Simulation summary

## (100) Ag₂SbS₃ surface in Imm2, No. 44, 9.2 Å thick
hybrid DFT (HSE06) results
calculated smallest direct gap: 2.039 eV

## ZnGaSnSb3 in Imm2, (010) surface, 8.9 Å film
hybrid DFT (HSE06) results
calculated smallest direct gap: 0.467 eV

## (112̄0) ordered Mg₀.₅Cd₀.₅Te surface in R3m, No. 160, 4.6 Å thick
HSE12 results
calculated smallest direct gap: 3.415 eV

## (100) ZnSrSb₂ surface in I4/mmm, No. 139, 4.4 Å thick
DFT (r2SCAN) results
calculated smallest direct gap: 0.480 eV

## Ag₂TeI₆ in P3̄1m, No. 162, 2D form, 2-layer slab
HSE06+D3 results
calculated smallest direct gap: 2.336 eV

## CuLaO₃ in Pbcm, No. 57
vdW-DF-C09 results
calculated smallest direct gap: 0.940 eV

## (010) ordered AlAs₀.₆Sb₀.₄ surface in Cm, No. 8, 4.2 Å thick
PBEsol+D3 results
calculated smallest direct gap: 1.798 eV

## (001) HgTlLiTe₂ surface in C2/m, No. 12, 9.1 Å thick
r2SCAN+SOC results
calculated smallest direct gap: 1.389 eV

## (110) SnGa₂Te surface in I4̄2d, No. 122, 6.5 Å thick
hybrid DFT (HSE06) results
calculated smallest direct gap: 0.605 eV

## (101) CdS surface in P4₂/mnm, No. 136, 10.7 Å thick
optB88-vdW results
calculated smallest direct gap: 1.611 eV
expt.: bulk CdS (wurtzite, P63mc): band gap = 2.42 eV (at Γ)

## (112̄0) Cd₃Mg₂S₃Te₂ surface in R3m, No. 160, 8.5 Å thick
hybrid DFT (HSE06) results
calculated smallest direct gap: 2.418 eV

## Sn₂BaRb₂Se₄ in C2/m, No. 12
hybrid DFT (HSE06) results
calculated smallest direct gap: 1.241 eV